DFT results

LAK on r2SCAN geometries run on underdense amorphous InGaZnO4 of density 4.75 g/cm³, O atom (bonded to 2 Ga and 1 Zn; to 1 In and 2 Ga without the defect; 3.38 Å from the defect) at an O vacancy (charge 0; the missing O was bonded to 1 In and 2 Zn; nearest metals In at 2.0 Å, Zn at 2.2 Å, Zn at 2.6 Å, Ga at 3.1 Å and Ga at 3.3 Å) (remark: such values missed their lab check; a learned potential made the glass; includes a lasting rearrangement of the glass; the sign means little, as η is near 1) finished: electric quadrupole coupling constant C_Q of the O-17 nucleus = 3.90 MHz